Compound; Space group; Case; Theory; Result; measured
RhLa2O4; #139; -; r2SCAN meta-GGA; enthalpy of formation -2.62 eV/atom; -
ZrMg3Ca6Li2S12; #8; -; r2SCAN meta-GGA; clamped-ion permittivity ε_∞ computed with the r2SCAN functional 5.20; -
tetragonal LaOF; P4/nmm; -; r2SCAN meta-GGA; magnetization M 0.00 μB per atom; -
Rh16Sc6Si7; #225; He_i defect; r2SCAN meta-GGA; "binding energy of an extra helium atom to the host lattice -1.08 eV; partial atomic volume of a single added He atom 2.1 Å3; net cell magnetic moment change ΔM for one added He atom 0.00 Bohr magnetons"; -
monoclinic MoO2; #14; -; r2SCAN meta-GGA; "mass per unit volume 6.50 g/cm3; atomization energy per atom 5.84 eV/atom; DOS at E_F 0.197 per eV per atom"; density = 6.47 g/cm³ (given as specific gravity), cohesive energy = 6.03 eV per atom (heats of formation)
Bi4Sr9Ba3Br12; #166; (10-11) slab; r2SCAN meta-GGA; E_surf 0.45 J/m2; -
Al3Mg8Cu4GeSe16; #111; -; r²SCANh; magnetization M 0.00 μB per atom; -
FeMnGe; #189; (10-11) slab; r2SCAN meta-GGA; E_surf 1.40 J/m2; -
Lu3Pd5; Cmcm; -; r²SCAN+rVV10; V/N 18.2 Å3/atom; -
ZnZr2N; #194; -; r2SCAN meta-GGA; incompressibility 137 GPa; -
Ta3MnN4; #63; -; r²SCAN+rVV10; enthalpy of formation -1.20 eV/atom; -
BeMn16Ca7As16; #8; -; HSE06 hybrid DFT; theoretical band gap 1.21 eV; -
In3O4; Fd-3m; -; r2SCAN meta-GGA; "elastic shear modulus 36 GPa; tensile modulus 100 GPa"; -
In16PbSe7S16; #35; -; HSEsol; enthalpy of formation -0.59 eV/atom; -
BiInF8; I4/m; -; HSE06+D3; "theoretical minimum direct energy gap 3.67 eV; mass per unit volume 3.43 g/cm3"; -
TiMg4K2F14; #12; -; r2SCAN meta-GGA; magnetization M 0.00 μB per atom; -
Ta4GeC2Sb2; #194; -; r2SCAN meta-GGA; theoretical band gap 0.00 eV; -
W11HfLu7SbO48; #1; neutral V_O defect, O-rich; r2SCAN meta-GGA; ΔE_f 2.14 eV; -
Al2InMgAsSe4; #1; -; r²SCAN+rVV10; "mass per unit volume 4.17 g/cm3; E_hull (compound itself excluded from the hull) 45 meV per atom; atomization energy per atom 3.80 eV/atom"; -
CrAsO3; #62; -; r²SCAN+U; "elastic shear modulus 99 GPa; tensile modulus 248 GPa"; -
Ba4PdPt3Si4; P1; -; r2SCAN meta-GGA; V/N 25.8 Å3/atom; -
MoC; #109; -; r2SCAN meta-GGA; V/N 10.3 Å3/atom; -
Zr2Ge; #140; (112) slab; r2SCAN meta-GGA; work function 3.46 eV; -
Ru4HfBa6CsO18; #156; -; r²SCAN+rVV10; magnetization M 0.00 μB per atom; -